First-principles data

crystal, symmetry, case, method, remark, result
Hf3ZrO, P1, -, LDA, -, density of states within about 0.4 eV of the Fermi level 0.678 states/eV per atom
fluorite-type platinum dialuminide, #225, -, r2SCAN+SOC, -, density of states within about 0.4 eV of the Fermi level 0.378 states/eV per atom
Ca2Ni12P7, P-6, "Sr substituting for Ca (15-fold site), 1 in 4", MS-B86bl, -, density of states within about 0.4 eV of the Fermi level 0.546 states/eV per atom
LaFeGe2, P21/m, -, HSE06, -, density of states within about 0.4 eV of the Fermi level 0.363 states/eV per atom
Co1 P1 Te1, #31, "neutral cobalt-on-phosphorus antisite defect, 24-atom supercell", HSE06, "doubtful: the average over energy may be far from the value at the Fermi level itself, and can even change the other way", density of states within about 0.4 eV of the Fermi level 0.044 states/eV per atom
L12 Ni3Ge, Pm-3m, "Rh substituting for Ge, 1 in 8", LDA, -, density of states within about 0.4 eV of the Fermi level 1.002 states/eV per atom
Bi1 Cu2 Sc2, #127, "neutral bismuth-site vacancy, 30-atom supercell", HSE06, -, density of states within about 0.4 eV of the Fermi level 0.411 states/eV per atom
Ba2 In1, #62, -, vdW-DF-cx, -, density of states within about 0.4 eV of the Fermi level 1.108 states/eV per atom
Pt6 Sc1 Zn1, #123, "substitutional mercury impurity at the zinc site, 1-in-4 replacement", r2SCAN+SOC, -, density of states within about 0.4 eV of the Fermi level 0.677 states/eV per atom
TiNi2ZnAl4, I4/mmm, "Mo substituting for Ti, 1 in 4", optB88-vdW, -, density of states within about 0.4 eV of the Fermi level 0.350 states/eV per atom
C11b Ti2Pd, -, "substitutional vanadium impurity at the palladium site, 1-in-9 replacement", GAM, -, density of states within about 0.4 eV of the Fermi level 0.925 states/eV per atom; spin polarisation near the Fermi level -8.82 %; net spin moment of the cell 3.366 μB; largest spin moment on one atom 1.987 μB
Te4 Zr5, #87, "substitutional indium impurity at the zirconium site (12-fold site), 1-in-15 replacement", PBEsol, -, density of states within about 0.4 eV of the Fermi level 0.560 states/eV per atom
Ga1 S8 Ti4, #216, "substitutional bromine impurity at the sulfur site (3-fold site), dopant: Br, 12.5%", LDA, -, density of states within about 0.4 eV of the Fermi level 0.693 states/eV per atom
Bi1 Cu2 Pd9, #123, -, rev-vdW-DF2, -, density of states within about 0.4 eV of the Fermi level 0.850 states/eV per atom
Au12 In1 Mg3, #123, "neutral gold-site vacancy (site 5 of 5), 32-atom supercell", r2SCAN-L, -, density of states within about 0.4 eV of the Fermi level 0.310 states/eV per atom
Hf3Ti2C5, Immm, "neutral Hf vacancy (site 2 of 2), 30-atom cell", MVS, -, density of states within about 0.4 eV of the Fermi level 0.258 states/eV per atom
Ni1 P1 Pt5, #123, "substitutional zinc impurity at the nickel site, 1-in-4 replacement", LDA, -, density of states within about 0.4 eV of the Fermi level 1.042 states/eV per atom; largest spin moment on one atom 0.013 μB
Mg1 N3 Zr2, #62, -, TM, -, density of states within about 0.4 eV of the Fermi level 0.170 states/eV per atom
HfSeTe, C2/m, "neutral Te vacancy, 36-atom cell", rVV10, -, density of states within about 0.4 eV of the Fermi level 0.338 states/eV per atom
Al3 Co3 Si4, #229, "substitutional zinc impurity at the aluminum site, 1-in-12 replacement", PBEsol, -, density of states within about 0.4 eV of the Fermi level 0.292 states/eV per atom
Al1 C1 Ti2, #166, "neutral aluminum-on-titanium antisite defect, 28-atom supercell", optPBE-vdW, -, density of states within about 0.4 eV of the Fermi level 0.459 states/eV per atom
Ag1 Sc1 Zn2, #216, -, vdW-DF3-opt1, -, density of states within about 0.4 eV of the Fermi level 0.431 states/eV per atom
Ag6 Al6 Ca1, #12, "neutral calcium-on-silver antisite defect (site 1 of 3), 26-atom supercell", r2SCAN+SOC, -, density of states within about 0.4 eV of the Fermi level 0.251 states/eV per atom
Pt6Ni5P, Immm, -, AM05, -, density of states within about 0.4 eV of the Fermi level 1.359 states/eV per atom; spin polarisation near the Fermi level -39.44 %; largest spin moment on one atom 0.678 μB
B6 Ti5, #65, "substitutional hafnium impurity at the titanium site (site 3 of 3), 1-in-20 replacement", r2SCAN, -, density of states within about 0.4 eV of the Fermi level 0.435 states/eV per atom
delta′-niobium(III) nitride, -, "substitutional tungsten impurity at the niobium site, 1-in-18 replacement", r2SCAN+rVV10, -, density of states within about 0.4 eV of the Fermi level 0.154 states/eV per atom
Ga1 Pd2 Si1 Sr1, #129, -, r2SCAN+SOC, -, density of states within about 0.4 eV of the Fermi level 0.524 states/eV per atom
titanium trialuminide (TiAl3), #139, "substitutional vanadium impurity at the titanium site (site 1 of 2), dopant: V, 12.5%", r2SCAN+D3(BJ)-ATM, -, density of states within about 0.4 eV of the Fermi level 0.361 states/eV per atom
Ti2Se3, P21/m, "neutral Ti interstitial, 30-atom cell", r2SCAN+rVV10, -, density of states within about 0.4 eV of the Fermi level 0.726 states/eV per atom
Bi2Sn3As6, Cm, "In substituting for Sn (site 1 of 3), 1 in 9", PBEsol, -, density of states within about 0.4 eV of the Fermi level 0.287 states/eV per atom
Al1 Ba2 O6 W1, #139, "neutral oxygen interstitial, 30-atom supercell", BEEF-vdW, -, density of states within about 0.4 eV of the Fermi level 0.208 states/eV per atom
Au3 Si2 Sr1, #2, "substitutional aluminum impurity at the silicon site (6-fold site), 1-in-8 replacement", HISS, -, density of states within about 0.4 eV of the Fermi level 0.290 states/eV per atom